DFT results

Formula, Space group, System, Theory, Result
tetragonal PbBi, P4/mmm, "(110) facet, thickness t = 10.0 Å", PET-OMat-S (machine-learned potential), surface formation energy 0.30 J m⁻²
orthorhombic Ga3Sb2P, Imm2, "(010) facet, thickness t = 18.7 Å", DFT (PBE), ionisation energy 4.37 eV